First-principles data

rVV10 predicts that C2H6Mg in P21/c has a mean distance from the Mg site to its 2 nearest neighbours of 2.209 Å.